Computed values

We ran OFR2 on Ta2Si (I4/mcm) (+2.4% uniaxial strain along [100]) and found that its calculated band gap is 0.00 eV. As measured, unstrained Ta2Si (I4/mcm) has a band gap of 0 eV (metallic, no gap).

When Sr2SnI6 (C2/m, no. 12) (+3% (001) biaxial strain, out-of-plane dimension fixed) is calculated with DFT-LDA, the calculated band gap is 2.22 eV.